According to r2SCAN molecular dynamics, the recoil ejection of TiCl from the surface of initially clean TiN(100) with 5.6 Cl atoms added per nm² (8.294 eV of recoil energy imparted along the outward normal to the entire TiCl moiety, attached via 5 Ti–N bonds with its Ti lying 2.25 Å beneath the topmost atom, 0.71 nm² simulation cell, 0 K, single run) has an increase in potential energy at t = 13.46 fs of 0.85 eV, an increase in potential energy at t = 24.62 fs of 2.22 eV, an increase in potential energy at t = 39.5 fs of 4.23 eV, an increase in potential energy at t = 59.07 fs of 5.21 eV, an increase in potential energy at t = 87.14 fs of 6.28 eV and an increase in potential energy at t = 118.01 fs of 6.75 eV.
At the HSE06 on r2SCAN+rVV10 geometries level, a one-monolayer-thick NbOI₂ nanosheet adopting the NbOI₂ structure type (ε_xx = ε_yy = +4%, geometry optimized from a polar structure) (remark: not checked against measurements) shows an in-plane P_2D of 197 pC/m and a cation effective charge over the full polar displacement of 8.0 e.
At the rev-vdW-DF2 on r2SCAN+rVV10 geometries level, one Ar atom in amorphous phase of Sc₂O₃ (lowest-energy interstitial site of one cell, centre 2.34 Å from the nearest pristine host atom, shortest contact with the host Ar···Sc 2.56 Å) (remark: not checked against measurements; a learned potential made the glass) shows an energy of solution from the gas phase (negative if energetically favourable) of 1.64 eV.
At the HSE06 level, substitutional F at the O site in a-InGaZnO with In:Ga:Zn = 1:2:1 (in place of O that was bonded to Ga at 1.95 and 1.98 Å, Zn at 2.03 Å and In at 2.16 Å, Fermi energy at the conduction band edge, with respect to ½F₂ and ½O₂) (remark: a learned potential made the glass; not checked against measurements; one site in one model) shows a formation energy in charge state +1 of -0.97 eV.
At the PBEsol ΔSCF on r2SCAN+rVV10 geometries level, a surface F atom (bonded to Si of the adsorbate; 1.3 Å above the adsorbate-free surface's top heavy atom) beside reacted SiH2I2 (split into FH2ISi (with F from the slab, with no bond to the surface) and I (on Ti)) on fluorinated anatase TiO₂ (101) with 5.2 terminal F per nm² plus 5.2 bridging F per nm² (surface coverage 0.86 nm⁻²) (remark: its lab check passed, but had no case like this; other products may be lower) shows an E_B(F 1s) (adsorbate-free surface E_vac = 0, calibrated to one experimental line) of 692.10 eV.
At the PBE0-D3(BJ) on a saddle from the learned potential OrbMol-v2 level, CH₄ oxidative addition at the (acac)Cu fragment to form (acac)CuH(CH₃) in the gas phase (acac: acetylacetonate) (remark: not checked against measurements; DFT didn't confirm this saddle) shows a triplet transition-state electronic energy versus separated reactants of 354.1 kJ/mol.
At the PBEsol ΔSCF on r2SCAN+rVV10 geometries level, a Hf atom (bonded to 3 N and C, and to 3 Mo of the surface) of intact adsorbed HfCp(NMe2)3 on clean Mo(110) (surface coverage 0.89 nm⁻²) (remark: not checked against measurements; partly dissociated, with a bond stretched by over 18%; less sure for a transition metal in a compound) shows a core-level Hf 4f7/2 binding-energy shift (relative to Hf bonded to 3 N and 5 C in gaseous HfCp(NMe2)3, after adding the adsorbate-free surface's work function) of -0.54 eV.
According to r2SCAN, P_{O} in beta-Ga₂O₃ (C2/m) (O site, CN = 3 (Ga), d_avg = 1.87 Å, M = 1 μB (q = +2), 0 μB (q = +1), metastable at q = +2) (remark: one charge is never the lowest (negative U); such barriers missed their lab check, and real ones can be far lower) has an electron capture barrier E_b (classical, CCD, initial charge state q = +2) of 0.56 eV.